Calculations on a Sb-on-Sn substitution (Sb$_{Sn}$) in SrCaPd$_{4}$Sn$_{2}$ (P$\bar{6}$m2, No. 187) (1 in 8) with PBEsol (remark: doubtful: the cell isn't fully relaxed) yield a substitutional energy of -0.10 eV.
Calculations on Al substituting for Ge (site 9 of 13) in Ge13Si3 (R3m) (1 in 39) with PET-OMAD-S (machine-learned potential) yield a substitutional energy of 0.24 eV.